DFT results

## surface reaction CHC(O)CHC_ads → CCHCO_ads + CH_ads over Mo(110)
optB88-vdW//rev-vdW-DF2 results
remark: not checked against measurements
reaction energy E_rxn, non-interacting separate adsorbates: -0.55 eV

## bare Ru(10-10), etch step O3(g) → O (on 2 Ru) + O2 (on 2 Ru) (O3 breaking its O-O bond), 0.92 nm² cell
r²SCAN+rVV10 results
remark: not checked against measurements; r2SCAN+rVV10's magnetism here may be an artefact
reaction energy referenced to the separated reactants: -7.12 eV

## a-SiO₂ with an OH site density of 4.1 sites/nm², reaction O-[C3H9Si]* + HfCp2Me2 → O-Hf(C5H5)2Me* + [C3H9Si]Me (HfCp2Me2 = bis(cyclopentadienyl)dimethylhafnium) at a full inhibitor layer of (dimethylamino)trimethylsilane (bound by SiMe3(NMe2) + H* → SiC3H9* + C2H7N; 2.8 per nm²), less one molecule per cell,, in-plane cell area 1.45 nm²
ωB97M-V//r²SCAN+rVV10 results
remark: not checked against measurements; one patch of a glass that a learned potential made; the slab has a lower form
E(adsorbed products) − E(separated reactants): -0.44 eV